## SnAlPO6 (P312)
HSEsol results
formation enthalpy: -2.33 eV atom⁻¹

## Al2CdSiN4 (Pc)
r²SCAN+rVV10 results
formation enthalpy: -1.18 eV atom⁻¹